Computed values

[r2SCAN+U] FrNiP3O9 (R32): electron density of states mass = 16 m_e, effective density of conduction states at 300 K = 1.6e+21 per cm³, distance to the next conduction band of its spin = 0.00 eV, hole mass = 15 m_e, hole density of states mass = 16 m_e, effective density of valence states at 300 K = 1.6e+21 per cm³
[r2SCAN] Mg6ZnGa2 (C2/m): plasma frequency = 6.85 eV, rms Fermi velocity = 9.85 ×10⁵ m/s, resistivity times mean free path = 11.1 ×10⁻¹⁶ Ω m², lowest plasma frequency = 6.43 eV, highest plasma frequency = 7.09 eV, resistivity times mean free path along best axis = 10.2 ×10⁻¹⁶ Ω m²
[r2SCAN] Ni2GaGe2 (Pmmn): electrons per atom (filled shells, Ge 4s) = 1.4, band centre from the Fermi level (filled shells, Ge 4s) = -9.40 eV, electrons per atom (filled shells, Ge 4p) = 2.8, band centre from the Fermi level (filled shells, Ge 4p) = -4.66 eV
[r2SCAN] La3Au4Zn7 (C2/m): reflectance (450 nm) = 57 %, reflectance (550 nm) = 64 %, reflectance (633 nm) = 64 %, reflectance (650 nm) = 64 %